Computed values

Within optB88-vdW, CaHfN2 (space group P4/nmm) (remark: doubtful) is found to have an electron effective mass m* of 0.37 m_0.

BeCd3Se2Te2 (space group Fmm2) was studied in PBEsol+D3(BJ) (remark: doubtful: it includes the strain energy of another functional's geometry), where its Be$_{2}$SeTe–Cd$_{2}$SeTe mixing energy (P$\bar{4}$m2 endmembers as reference) equals 11.08 meV/atom.

Within PET-OMAD-S (machine-learned potential), cubic AlCdRh$_{2}$ (space group Fm$\bar{3}$m, no. 225) (on the lattice of CdRh2In) is found to have a lowest zone-center optical phonon frequency (negative if imaginary) of 138.4 cm^-1.

Within PBEsol, Hf2CB (space group P4/nmm) is found to have a near-Fermi-level density of states (DOS, window half-width ≈ 0.2 eV) of 0.325 states/eV per atom.

Within LDA, monoclinic AlGa$_{3}$O$_{4}$ (space group C2, no. 5) (remark: doubtful: it includes the strain energy of another functional's geometry) is found to have an E$_{f}$ of -2.07 eV/atom.

MoC (space group Cmcm) (at 4 GPa) was studied in r2SCAN+SOC, where its cell volume per atom equals 10.9 Å³/atom.

monoclinic Al$_{2}$InP$_{3}$ (space group Cc, no. 9) was studied in r2SCAN, where its cell parameter a equals 6.870 angstrom, its b-axis length equals 11.92 angstrom, its lattice parameter c equals 6.865 angstrom, its calculated density equals 3.278 g/cm^3, its average nearest-neighbor distance equals 2.394 angstrom and its lattice angle β of the conventional cell equals 109.3 deg.

orthorhombic Si$_{2}$TaTi (space group Amm2, no. 38) (on the lattice of ZrTiSi2) was studied in r2SCAN, where its computed energy band gap equals 0.00 eV.

Within HSE06, trigonal Cd$_{3}$HgSTe$_{3}$ (space group P3m1, no. 156) (on the lattice of HgZn3STe3) is found to have a computed energy band gap of 0.79 eV.

Ti3S3Se2Te (space group R3) (at 1.5 GPa) was studied in rVV10 (remark: without LO-TO splitting), where its highest phonon wavenumber at q = 0 (without LO–TO splitting) equals 346 cm^-1.

Within LDA, AlGaTe2 (space group P4/mmm) is found to have a near-Fermi-level density of states (DOS, window half-width ≈ 0.4 eV) of 0.350 states/eV per atom and a highest phonon frequency at q = 0 for the cell used in the calculation of 158.5 cm^-1.

Within optB88-vdW, orthorhombic CN$_{4}$Sn$_{2}$ (space group Aea2, no. 41) is found to have an electron effective mass m* of 0.61 m_0.

wurtzite-stannite CdCu$_{2}$Se$_{4}$Si (+4.5% shear strain between [100] and [001]) was studied in SCAN0, where its computed smallest valence-to-conduction band gap at the same k-point equals 2.417 eV.

monoclinic AsS$_{2}$Sc$_{3}$Se$_{4}$ (space group Cm, no. 8) was studied in r2SCAN+D3(BJ), where its lowest zone-center optical phonon frequency (negative if imaginary) equals 64.29 cm^-1.

monoclinic Ca$_{2}$O$_{8}$Sn$_{3}$ (space group C2/m, no. 12) (+2% uniaxial strain along [010]) was studied in r2SCAN, where its cell parameter a equals 11.33 angstrom, its b-axis length equals 6.476 angstrom, its lattice parameter c equals 5.293 angstrom, its calculated density equals 5.163 g/cm^3, its average nearest-neighbor distance equals 2.099 angstrom and its distance from tin to the closest atom in its first coordination shell equals 2.049 angstrom.

In experiments on unstrained AgAlSe2 (chalcopyrite, I-42d), the refractive index is 2.47. Within PBEsol, AgAlSe2 (space group P3m1) (on the lattice of AgAlS2) is found to have a lowest zone-center optical phonon frequency (negative if imaginary) of 67.36 cm^-1, a mean electronic dielectric constant ε$_{∞}$ of 10.11, a static refractive index n(0) averaged over directions of 3.179 and an extraordinary minus ordinary refractive index of 0.095.

MgCdZnS3 (space group R3m) (-1% uniaxial strain along [11-20]) was studied in LDA, where its computed energy band gap equals 1.52 eV.

Within MS2, monoclinic Ba$_{6}$SSe$_{3}$Te$_{2}$ (space group C2/m, no. 12) is found to have a computed energy band gap of 2.06 eV.

Within PBEsol, orthorhombic AsGaIn$_{4}$P$_{4}$ (space group Imm2, no. 44) is found to have an electron effective mass m* of 0.04 m_0.

hexagonal C$_{3}$Cd$_{3}$Se (space group P$\bar{6}$m2, no. 187) (on the lattice of Ca3SeC3) was studied in vdW-DF3-opt2, where its near-Fermi-level density of states (DOS, window half-width ≈ 0.2 eV) equals 0.471 states/eV per atom.

Within MACE-MPA-0 (machine-learned potential), Ba2LaTaO6 (space group R-3) (+1.2% biaxial strain in the (10-10) plane) is found to have a lowest zone-center optical phonon frequency (negative if imaginary) of 59.01 cm^-1.

Within SevenNet-0 (machine-learned potential), hexagonal AsCeNi (space group P6$_{3}$/mmc, no. 194) is found to have an E$_{f}$ of -1.06 eV/atom.

Within PET-MAD-S 1.6 (machine-learned potential), tetragonal NbTaZn (space group P4/nmm, no. 129) (remark: doubtful: the cell is unstable against strain in DFT) is found to have a Hill shear modulus of 22.63 GPa, a modulus of elasticity (Hill average) of 64.04 GPa, an elastic stiffness coefficient c$_{11}$ of 146.1 GPa, an elastic stiffness coefficient c$_{12}$ of 125.4 GPa, an elastic stiffness coefficient c$_{13}$ of 97.98 GPa and an elastic stiffness coefficient c$_{33}$ of 197.8 GPa.

tetragonal MgPd$_{2}$Pt (space group P4/mmm, no. 123) was studied in PET-OMAD-S (machine-learned potential) (remark: without LO-TO splitting), where its highest phonon wavenumber at q = 0 (without LO–TO splitting) equals 269 cm^-1.

Within optB88-vdW, rhombohedral Br$_{6}$Li$_{2}$SbTl (space group R$\bar{3}$, no. 148) is found to have a Debye temperature from elastic constants of 137.6 K.

Within PET-OMat-S+D3(BJ) (machine-learned potential), triclinic AlCdGaS$_{2}$SeTe (space group P1, no. 1) is found to have a Hill shear modulus of 19.94 GPa, a modulus of elasticity (Hill average) of 51.01 GPa, a polycrystalline Poisson's ratio ν (Hill average) of 0.279, a polycrystalline longitudinal sound velocity of 3.806 km/s, a polycrystalline shear wave velocity of 2.108 km/s and a Debye temperature from elastic constants of 238.0 K.

Within PBEsol, tetragonal Mg$_{2}$O$_{5}$Zn$_{3}$ (space group I$\bar{4}$m2, no. 119) (remark: without LO-TO splitting) is found to have a highest phonon wavenumber at q = 0 (without LO–TO splitting) of 610 cm^-1.

Within LAK, tetragonal Mg$_{2}$SeTe (space group P4/mmm, no. 123) is found to have an E$_{f}$ of -0.98 eV/atom.

monoclinic Ag$_{2}$Al$_{2}$SSe$_{2}$Te (space group C2, no. 5) (-1% biaxial strain in the (001) plane) was studied in mBEEF, where its computed smallest valence-to-conduction band gap at the same k-point equals 2.030 eV.

Within r2SCAN, tetragonal O$_{3}$Pd$_{4}$S (space group I$\bar{4}$2m, no. 121) is found to have an incompressibility of 156 GPa.

Within PBEsol, K2Tl3InCl6 (space group C2) (remark: without LO-TO splitting) is found to have a highest phonon wavenumber at q = 0 (without LO–TO splitting) of 151 cm^-1.

cubic CdF$_{6}$Tl$_{2}$Zn (space group Fm$\bar{3}$m, no. 225) was studied in HSE06, where its lowest zone-center optical phonon frequency (negative if imaginary) equals 41.31 cm^-1.